Calculated properties

| formula | space group | functional | electron mass (in the ab plane) [m_e] |
|---|---|---|---|
| Ti4Ge(PO4)6 | R3 | r²SCAN+U | 28 |